Calculated properties

BaCdF₄ in R-3m, no. 166
functional: DFT (PBEsol)
CBM effective mass: 0.52 m_e

SnSi₇C₈ in R3m, no. 160, +1% biaxial strain in the (0001) plane
functional: GFN1-xTB (tight binding)
CBM effective mass: 0.81 m_e

In₂GaP₃ in Imm2, no. 44, -0.75% uniaxial strain along [100]
functional: PBE+D3
CBM effective mass: 0.06 m_e

SiSSe in P3m1, no. 156
functional: optB88-vdW
CBM effective mass: 0.34 m_e

In2GaAlN4 in Pm
functional: rSCAN
CBM effective mass: 0.14 m_e

Al₄SnO₈ in C2/m, no. 12, -0.75% biaxial strain in the (001) plane
functional: DFT (PBEsol)
CBM effective mass: 0.41 m_e

ZnSnO3 in R3c
functional: PBE+D3(BJ)
CBM effective mass: 0.18 m_e

Ge5SnN8 in Pm
functional: DFT (PBE)
CBM effective mass: 0.20 m_e

Ga₈PAs₆Sb in Pmm2, no. 25, +1% biaxial strain in the (001) plane
functional: DFT (PBEsol)
remark: doubtful: the gap is so narrow that the bands may be inverted
CBM effective mass: 0.02 m_e

Zn5SSe4 in R3m
functional: DFT (PBEsol)
CBM effective mass: 0.11 m_e

ZnSnO₂ in P4mm, no. 99
functional: DFT (PBE)
CBM effective mass: 0.37 m_e

SiGe in C2/c, at 0.5 GPa
functional: MS2
remark: doubtful
CBM effective mass: 0.26 m_e

WMoSSe₃ in P3m1, no. 156, -1.5% biaxial strain in the (0001) plane
functional: PBE+D3(BJ)
CBM effective mass: 0.46 m_e

beta-trisilicon tetranitride in P6₃/m, no. 176, -2.25% biaxial strain in the (10-10) plane, other dimensions held
functional: WC
remark: doubtful
CBM effective mass: 0.65 m_e
expt.: Si3N4 (amorphous): electron mass = 0.5 m_e (film, approximate value)

Cs2Pb2Cl3Br3 in Pmmm, +2.4% uniaxial strain along [010]
functional: DFT (PBEsol)
CBM effective mass: 0.21 m_e

4H-zinc monosulfide, +1.6% biaxial strain in the (10-10) plane
functional: PBE+D4
CBM effective mass: 0.18 m_e
expt.: unstrained ZnS (phase not stated): electron mass = 0.27 m_e